Calculated properties

1. reaction HfCpCl2* → HfCl2* + (Cp)* on Hf/N-terminated HfN(100): harmonic transition-state theory on RPBE//rev-vdW-DF2 (remark: a much lower path may exist; DFT didn't follow the whole path) log10 of the forward rate constant in s⁻¹ (200 °C) -2.4, log10 of the forward rate constant in s⁻¹ (300 °C) 0.3, log10 of the forward rate constant in s⁻¹ (400 °C) 2.1, log10 of the backward rate constant in s⁻¹ (300 °C, per site at unit coverages) 4.1
2. the reaction H2O* → OH* + H* on Ru(0001) precovered with 0.6 cymene per nm², 1.59 nm² cell, cymene: p-cymene: harmonic transition-state theory on optB88-vdW//rev-vdW-DF2 (remark: the same calculation in rev-vdW-DF2 missed its lab check on clean surfaces' barriers) log10 of the forward rate constant in s⁻¹ (200 °C) 7.3, log10 of the forward rate constant in s⁻¹ (300 °C) 8.1, log10 of the forward rate constant in s⁻¹ (400 °C) 8.8, log10 of the backward rate constant in s⁻¹ (300 °C, per site at unit coverages) 4.2
3. the reaction CH2CH* → C2H2* + H* on Al-terminated D023-ZrAl3(110): harmonic transition-state theory on optB88-vdW//rev-vdW-DF2 (remark: the same calculation in rev-vdW-DF2 missed its lab check on barriers) log10 of the forward rate constant in s⁻¹ (200 °C) 4.7, log10 of the forward rate constant in s⁻¹ (300 °C) 6.1, log10 of the forward rate constant in s⁻¹ (400 °C) 7.0, log10 of the backward rate constant in s⁻¹ (300 °C, per site at unit coverages) 4.2
4. reaction Cu(CH3N(CH3)CH2C(CH3)O)(dmap)* → Cu(dmap)* + CH3N(CH3)CH2C(CH3)O* on Al/Cu-terminated η2-CuAl(001) (axes b < c < a), dmap: 1-dimethylamino-2-propoxide: harmonic transition-state theory on RPBE//rev-vdW-DF2 (remark: the saddle has no imaginary mode on a rigid slab) log10 of the forward rate constant in s⁻¹ (200 °C) 5.2, log10 of the forward rate constant in s⁻¹ (300 °C) 6.6, log10 of the forward rate constant in s⁻¹ (400 °C) 7.5, log10 of the backward rate constant in s⁻¹ (300 °C, per site at unit coverages) -6.8
5. reaction Si2Cl6* → SiCl2SiCl3* + Cl* on Si-terminated CoSi2(111) precovered with 5.4 CH2CHCH2 per nm², simulation cell of 1.12 nm² in the surface plane: harmonic transition-state theory on rev-vdW-DF2 (remark: this method missed its lab check on clean surfaces' barriers; the surface itself rearranges; the barrier may be too high, as the path starts above the reactants' lowest state; the layer rearranges into a higher form than its reference, and a lower one may exist; the barrier may be too low, as DFT didn't follow the whole path; may be too fast, as any rise to the separated fragments isn't counted) log10 of the forward rate constant in s⁻¹ (200 °C) -1.2, log10 of the forward rate constant in s⁻¹ (300 °C) 1.3, log10 of the forward rate constant in s⁻¹ (400 °C) 3.0
6. Al(C2H5)2(dmap)* → Al(C2H5)2* + dmap* on the Al-terminated NiAl(100) surface, dmap: 1-dimethylamino-2-propoxide: harmonic transition-state theory on RPBE//rev-vdW-DF2 log10 of the forward rate constant in s⁻¹ (200 °C) 10.6, log10 of the forward rate constant in s⁻¹ (300 °C) 11.1, log10 of the forward rate constant in s⁻¹ (400 °C) 11.4, log10 of the backward rate constant in s⁻¹ (300 °C, per site at unit coverages) 4.8, log10 of the reaction probability per collision from the gas (300 °C) -5.2
7. reaction Rh(C2H4)2(acac)* → Rh(CH3C(O)CHC(CH2)O)(C2H4)2* + H* on Rh(100), acac: acetylacetonate: harmonic transition-state theory on r2SCAN+rVV10//rev-vdW-DF2 (remark: the same calculation in rev-vdW-DF2 missed its lab check on barriers) log10 of the forward rate constant in s⁻¹ (200 °C) 8.8, log10 of the forward rate constant in s⁻¹ (300 °C) 9.4, log10 of the forward rate constant in s⁻¹ (400 °C) 9.9, log10 of the backward rate constant in s⁻¹ (300 °C, per site at unit coverages) 1.6, log10 of the reaction probability per collision from the gas (300 °C) 0.0
8. reaction MoF6* + SiCl3* → MoF5* + SiCl3F* on the Si-terminated Mo5Si3(110) surface: harmonic transition-state theory on RPBE//rev-vdW-DF2 (remark: further bonds break past the saddle) log10 of the forward rate constant in s⁻¹ (200 °C, per site at unit coverages) -0.6, log10 of the forward rate constant in s⁻¹ (300 °C, per site at unit coverages) 1.8, log10 of the forward rate constant in s⁻¹ (400 °C, per site at unit coverages) 3.5, log10 of the backward rate constant in s⁻¹ (300 °C, per site at unit coverages) -3.0
9. the reaction Ti(CH3CH(CH2)O)(CH3CH(CH3)O)* → Ti(CH3CH(CH3)O)* + CH3CH(CH2)O* on Si/Ti-terminated Ti5Si3(0001): harmonic transition-state theory on RPBE//rev-vdW-DF2 (remark: the program warned about an electronic state) log10 of the forward rate constant in s⁻¹ (200 °C) -2.5, log10 of the forward rate constant in s⁻¹ (300 °C) 0.3, log10 of the forward rate constant in s⁻¹ (400 °C) 2.3, log10 of the backward rate constant in s⁻¹ (300 °C, per site at unit coverages) 4.6
10. dissociation of adsorbed Ta(CH3)(NH)Cl to adsorbed Ta(NH)Cl and CH3 on N-terminated ε-TaN(10-11): harmonic transition-state theory on rev-vdW-DF2 (remark: this method missed its lab check on barriers) log10 of the forward rate constant in s⁻¹ (200 °C) 3.8, log10 of the forward rate constant in s⁻¹ (300 °C) 5.5, log10 of the forward rate constant in s⁻¹ (400 °C) 6.7, log10 of the backward rate constant in s⁻¹ (300 °C, per site at unit coverages) 7.1
11. reaction AlH(Cp)* → Al(Cp)* + H* on Al-terminated Ni2Al3(10-11): harmonic transition-state theory on rev-vdW-DF2 (remark: this method missed its lab check on barriers) log10 of the forward rate constant in s⁻¹ (200 °C) 11.2, log10 of the forward rate constant in s⁻¹ (300 °C) 11.8, log10 of the forward rate constant in s⁻¹ (400 °C) 12.2, log10 of the backward rate constant in s⁻¹ (300 °C, per site at unit coverages) 10.1
12. decomposition of surface-bound SiF4 to surface-bound SiF3 and fluorine adatom on Ir(100): harmonic transition-state theory on RPBE//rev-vdW-DF2 (remark: the reactant is unbound in this method, so this means little) log10 of the forward rate constant in s⁻¹ (200 °C) -1.0, log10 of the forward rate constant in s⁻¹ (300 °C) 1.3, log10 of the forward rate constant in s⁻¹ (400 °C) 2.9
13. reaction MoO2(acac)2* → MoO2(acac)* + acac* on Mo(321) precovered with 5.4 CH3 per nm², 1.67 nm² cell, acac: acetylacetonate: harmonic transition-state theory on rev-vdW-DF2 (remark: this method missed its lab check on clean surfaces' barriers; the layer rearranges into a higher form than its reference, and a lower one may exist; the barrier may be far too high, as the path may not begin at the reactant's lowest pose; the search may have missed a lower arrangement of the layer; DFT didn't follow the whole path; may be too fast, as any rise to the separated fragments isn't counted) log10 of the forward rate constant in s⁻¹ (200 °C) -2.3, log10 of the forward rate constant in s⁻¹ (300 °C) 0.4, log10 of the forward rate constant in s⁻¹ (400 °C) 2.3
14. the reaction cyclo[CH(SiI)CHCHCHCH]* → (Cp)* + SiI* on Si/Ti-terminated C54-TiSi2(131) (axes a < b < c): harmonic transition-state theory on optB88-vdW//rev-vdW-DF2 (remark: the same calculation in rev-vdW-DF2 missed its lab check on barriers) log10 of the forward rate constant in s⁻¹ (200 °C) 5.7, log10 of the forward rate constant in s⁻¹ (300 °C) 7.1, log10 of the forward rate constant in s⁻¹ (400 °C) 8.1, log10 of the backward rate constant in s⁻¹ (300 °C, per site at unit coverages) -5.5
15. reaction CO2* → CO* + O* on Ni-terminated δ-Ni2Si(100) (axes b < a < c) precovered with 5.7 CO per nm², simulation cell of 1.05 nm² in the surface plane: harmonic transition-state theory on optB88-vdW//rev-vdW-DF2 (remark: the same calculation in rev-vdW-DF2 missed its lab check on clean surfaces' barriers; the layer rearranges into a higher form than its reference, and a lower one may exist) log10 of the forward rate constant in s⁻¹ (200 °C) 4.0, log10 of the forward rate constant in s⁻¹ (300 °C) 5.3, log10 of the forward rate constant in s⁻¹ (400 °C) 6.1, log10 of the backward rate constant in s⁻¹ (300 °C, per site at unit coverages) 0.5, log10 of the reaction probability per collision from the gas (300 °C, if the layer doesn't block it) -5.8
16. the reaction Cu(P(CH3)3)(Cp)* → Cu(cyclo[CCHCHCHCH])(P(CH3)3)* + H* on Al-terminated θ-CuAl2(001) precovered with 21.9 Cu per nm², 1.83 nm² cell: harmonic transition-state theory on rev-vdW-DF2 (remark: this method missed its lab check on clean surfaces' barriers; an adsorbate's ring lies on the surface, and has nearly left its metal; it may split as it lands; the layer has a lower arrangement that the search missed; the surface itself rearranges; the layer is metastable; may be too fast, as any rise to the separated fragments isn't counted) log10 of the forward rate constant in s⁻¹ (200 °C) 0.3, log10 of the forward rate constant in s⁻¹ (300 °C) 2.5, log10 of the forward rate constant in s⁻¹ (400 °C) 4.0
17. AlH(CH3)2* dissociation into AlH(CH3)* and CH3* on the Al/Ru-terminated RuAl(110) surface: harmonic transition-state theory on RPBE//rev-vdW-DF2 (remark: it probably has a faster way to split; the saddle is mainly another motion than the bond's breaking) log10 of the forward rate constant in s⁻¹ (200 °C) 12.0, log10 of the forward rate constant in s⁻¹ (300 °C) 12.1, log10 of the forward rate constant in s⁻¹ (400 °C) 12.2, log10 of the backward rate constant in s⁻¹ (300 °C, per site at unit coverages) 9.3, log10 of the reaction probability per collision from the gas (300 °C) 0.0
18. the reaction Mo((CH3)3CN)2(N(CH3)2)2* → Mo((CH3)3CN)2(N(CH3)2)* + N(CH3)2* on Si-terminated tetragonal MoSi2(112) precovered with 1.8 (CH3)3CN per nm², 1.65 nm² cell: harmonic transition-state theory on r2SCAN+rVV10//rev-vdW-DF2 (remark: the same calculation in rev-vdW-DF2 missed its lab check on clean surfaces' barriers; the surface itself rearranges; the barrier may be far too high, as the path may not begin at the reactant's lowest pose; the layer rearranges into a higher form than its reference, and a lower one may exist; may be too fast, as any rise to the separated fragments isn't counted) log10 of the forward rate constant in s⁻¹ (200 °C) 1.8, log10 of the forward rate constant in s⁻¹ (300 °C) 3.8, log10 of the forward rate constant in s⁻¹ (400 °C) 5.1
19. decomposition of SiClI2* into SiClI* and I* over Ni/Si-terminated NiSi(010) (lattice constants ordered b < a < c): harmonic transition-state theory on RPBE//rev-vdW-DF2 (remark: the barrier may be too low, as DFT didn't follow the whole path) log10 of the forward rate constant in s⁻¹ (200 °C) 8.0, log10 of the forward rate constant in s⁻¹ (300 °C) 8.8, log10 of the forward rate constant in s⁻¹ (400 °C) 9.4, log10 of the backward rate constant in s⁻¹ (300 °C, per site at unit coverages) 1.0
20. reaction SiCl* → Cl* + Si* on Si-terminated NbSi2(10-12) precovered with 3.9 N per nm², simulation cell of 1.53 nm² in the surface plane: harmonic transition-state theory on rev-vdW-DF2 (remark: this method missed its lab check on clean surfaces' barriers; the surface itself rearranges; the layer has a lower arrangement that the search missed; the search may have missed a lower arrangement of the layer) log10 of the forward rate constant in s⁻¹ (200 °C) 8.2, log10 of the forward rate constant in s⁻¹ (300 °C) 8.9, log10 of the forward rate constant in s⁻¹ (400 °C) 9.4
21. fragmentation of the Si(CH3)2(OC(CH3)(CHC(CH3)(O))) adsorbate into surface-bound Si(CH3)(OC(CH3)(CHC(CH3)(O))) and CH3 species on the platinum (111) surface: harmonic transition-state theory on optB88-vdW//rev-vdW-DF2 (remark: the same calculation in rev-vdW-DF2 missed its lab check on barriers) log10 of the forward rate constant in s⁻¹ (200 °C) 6.7, log10 of the forward rate constant in s⁻¹ (300 °C) 7.7, log10 of the forward rate constant in s⁻¹ (400 °C) 8.4, log10 of the backward rate constant in s⁻¹ (300 °C, per site at unit coverages) 2.7
22. the reaction cyclo[CCCCHCHCH]* → CCHCHCHCC* on Si-terminated tetragonal WSi2(112) precovered with 14.5 Si per nm², 1.24 nm² cell: harmonic transition-state theory on optB88-vdW//rev-vdW-DF2 (remark: the same calculation in rev-vdW-DF2 missed its lab check on clean surfaces' barriers; the surface itself rearranges; the layer rearranges into a lower form than its reference; the search may have missed a lower arrangement of the layer) log10 of the forward rate constant in s⁻¹ (200 °C) -10.8, log10 of the forward rate constant in s⁻¹ (300 °C) -6.6, log10 of the forward rate constant in s⁻¹ (400 °C) -3.7
23. reaction AlCpI2* → AlI2* + (Cp)* on Al/Rh-terminated RhAl(110): harmonic transition-state theory on RPBE//rev-vdW-DF2 (remark: an adsorbate's ring lies on the surface, and has nearly left its metal; the barrier may be far too high, as the path may not begin at the reactant's lowest pose; only an estimate, as no saddle converged) log10 of the forward rate constant in s⁻¹ (200 °C) 9.6, log10 of the forward rate constant in s⁻¹ (300 °C) 10.1, log10 of the forward rate constant in s⁻¹ (400 °C) 10.5
24. RuCl2(ads) → RuCl(ads) + Cl(ads) over Si-precovered (14.4 per nm²) Ru/Si-terminated RuSi(110) of the CsCl type, simulation cell of 0.97 nm² in the surface plane: harmonic transition-state theory on RPBE//rev-vdW-DF2 (remark: the surface itself rearranges; an adsorbed state may be short-lived; the saddle has no imaginary mode on a rigid slab; a lower path, on which other bonds change too, may exist) log10 of the forward rate constant in s⁻¹ (200 °C) 6.6, log10 of the forward rate constant in s⁻¹ (300 °C) 7.6, log10 of the forward rate constant in s⁻¹ (400 °C) 8.4